First-principles data

## CuInSe3SnTe (P1), -1.2% uniaxial strain along [010]
HSE06 hybrid DFT results
longest Cu–neighbour distance in the first coordination sphere: 2.614 angstrom
average lateral strain: 0.507 %

## Hg2P4SiSn (Aem2)
mTASK results
remark: doubtful
hole conductivity effective mass (directional harmonic mean): 0.215 m_e

## Pt4HgCu5 (P4/mmm)
PET-OMat-S (machine-learned potential) results
volume per atom: 14 Å³ per atom

## O8Sn2TaV (Immm)
r²SCAN+rVV10 results
maximum site-projected spin moment: 1.624 μB

## B4Mn2W (Immm), +4.5% biaxial strain in the (010) plane, other dimensions held
PBEsol+DMFT results
largest long-lived d-shell local moment in the paramagnetic state: 1.619 μB
instantaneous d-shell moment (maximum over sites): 2.423 μB

## LaSc3As4Se4 (Pm)
GW (G0W0@r²SCAN) results
theoretical bandgap energy: 0.4 eV

## CrNb6 (C2/m), +3% biaxial strain in the (010) plane, other dimensions held
GFN1-xTB (tight binding) results
strain-induced change in total energy: 24.14 meV/atom
direction-averaged in-plane stress σip (positive for tension): 5.675 GPa

## Y3Pd2In3 (P-62m), -0.8% biaxial strain in the (0001) plane
rMS-RPBEl results
volume per atom: 23 Å³ per atom

## AuIn5Y3 (P-62m)
MACE-MPA-0 (machine-learned potential) results
remark: without LO-TO splitting
highest Γ-point phonon frequency: 147 cm-1

## FeNi5 (Pmmm), +2.25% shear strain between [001] and [010]
DFT-LDA results
magnetic moment per atom: 0.9 μB/atom

## Al3Fe2RhTa3 (P-62m)
r²SCAN+rVV10 results
remark: doubtful: the average over energy may be far from the value at the Fermi level itself, and can even change the other way
average DOS within approximately ±0.2 eV of the Fermi level: 0.541 states/eV per atom

## NaPbSeF (P4/nmm)
optB88-vdW results
hole conductivity effective mass (directional harmonic mean): 0.749 m_e